Simulation summary

| compound | space group | case | theory | remark | calculated band gap [eV] |
|---|---|---|---|---|---|
| VNaK2O8 | I-42m | - | mTASK | - | 2.19 |
| MnSrF6 | R-3m | - | PBEsol+SOC | - | 2.21 |
| Co5Nb | Cmmm | - | SOGGA11 | - | 0.00 |
| ThCaRb2Te4 | P2/m | - | PBEsol | - | 1.35 |
| RbKCl2F2 | Cmcm | - | HSE06 | - | 4.43 |
| AlMgSr2 | R3m | on the lattice of Sr2MgZn | LDA | doubtful: it relaxed to a cell whose proportions differ from the given one's by over 8% | 0.00 |
| TiSnS2Se2 | P3m1 | - | HISS | - | 1.06 |
| ordered Cd0.4Hg0.6Te | I-4m2 | - | r2SCAN0 | - | 1.07 |